{"formula": "IrP3O9", "sg": "#2", "case": "point defect N_O, 2i site, fractional coordinates 0.48, 0.17, 0.23, growth regime where this defect forms most readily", "xc": "r2SCAN with HSE06 band edges", "remark": "further charges may be stable", "formation energy with Fermi level in mid gap [eV]": 1.66}